{"formula": "amorphous InGaZnO4 of low density (5.53 g/cm³)", "case": "In atom (bonded to 5 O; 3.45 Å from the defect) at interstitial H (charge -1; as H on metal; nearest metals Ga at 1.5 Å, Ga at 2.5 Å, Zn at 2.8 Å, Ga at 3.3 Å and Ga at 3.4 Å)", "xc": "HSE06 on r2SCAN geometries", "remark": "such values missed their lab check, which had only other elements; a learned potential made the glass; usually not the lowest form at this charge; includes a lasting rearrangement of the glass", "¹¹⁵In nuclear quadrupole coupling constant (C_Q) [MHz]": 238}
{"formula": "amorphous In2O3", "case": "In atom (bonded to 6 O; 3.54 Å from the defect) at interstitial H (charge -1; as a hydroxyl; nearest metals In at 2.6 Å, In at 2.7 Å, In at 3.0 Å, In at 3.2 Å and In at 3.2 Å)", "xc": "LAK on r2SCAN geometries", "remark": "such values missed their lab check, which had only other elements; a learned potential made the glass; it may ionize in a larger cell; metals trap two of the electrons, and in HSE06 such forms are almost never as stable as charge +1; includes a lasting rearrangement of the glass; the sign means little, as η is near 1", "¹¹⁵In nuclear quadrupole coupling constant (C_Q) [MHz]": 185}